HfNCl, Nb-on-Hf substitution (NbHf) in a sheet, 1 out of 8 by r2SCAN (remark: doubtful) → WF 4.44 eV
WGe2 in I4/mmm, no. 139, (001) facet, 16.4-Å-thick slab by PBE → WF 4.34 eV
WMo2 in Fmmm, no. 69, (001) facet, 6.7-Å-thick slab by PBE → WF 4.65 eV
C in R-3m, no. 166, freestanding sheet, 3-layer slab by r2SCAN → WF 4.34 eV [expt.: C (graphene): work function 4.5 eV (monolayer, pristine, undoped)]